Calculated properties

KCo2P2 in I4/mmm
functional: r²SCAN
min. optical phonon freq. at Γ (imag. as negative): 115.6 cm⁻¹

ZnSiN2 in I-42d, +1% biaxial strain in the (110) plane
functional: PET-MAD-S 1.6 (machine-learned potential)
min. optical phonon freq. at Γ (imag. as negative): 183.4 cm⁻¹

Sr2PbS3 in P-3m1
functional: PBEsol
remark: doubtful
isotropic average of the lattice thermal conductivity tensor at 300 K: 2.147 W/m-K
lattice contribution to the c-axis thermal conductivity at 300 K: 1.808 W/m-K
isotopically pure lattice thermal conductivity κ_pure at 300 K, averaged over x, y and z: 2.153 W/m-K

SrZnP in C2/m
functional: LDA
remark: without LO-TO splitting
highest optical phonon frequency at Γ: 284 cm⁻¹

NiRh3Al8 in Pm-3m
functional: PBEsol+DMFT
largest persistent d-electron local moment in the paramagnet: 0.039 μB
max. instantaneous d moment: 1.057 μB
effective mass enhancement: 1.036

InGa6P5As2 in R3m, uniaxial strain ε = -0.75% along [11-20]
functional: HSE06
cell parameter a: 3.946 angstrom
lattice constant c: 68.06 angstrom
ρ: 4.571 g/cm3
⟨dNN⟩: 2.395 angstrom
minimum first-shell distance around As: 2.427 angstrom
maximum distance from As to its first-shell neighbors: 2.531 angstrom

Cs3Li2Cl5 in Imm2, with the lattice vectors of Cs3Li2Br5
functional: MS-PBEl
computed minimum direct band gap: 5.107 eV

PtCoO2 delafossite, applied [0001]–[11-20] shear of +1.5%
functional: r2SCAN+SOC
mean density of states in a window of roughly ±0.2 eV centred on EF: 0.113 states/eV per atom
ΔE vs. the undeformed cell: 0.620 meV atom⁻¹
shearing stress (τ): 1.294 GPa